| Compound | Symmetry | Functional | Remark | Result |
|---|---|---|---|---|
| SnSb2Se2Te2 | R3m, no. 160 | r2SCAN+rVV10 | without LO-TO splitting | highest optical phonon frequency at Γ 181 cm^-1 |
| Ag2SnSTeSe | Cc | r²SCAN | - | density 5.596 g cm⁻³; nearest-neighbor distance averaged over all atoms 2.562 angstrom; cell length a 13.09 angstrom; unit-cell parameter b 7.444 angstrom; c 6.984 angstrom; angle β between the conventional lattice vectors a and c 90.36 deg |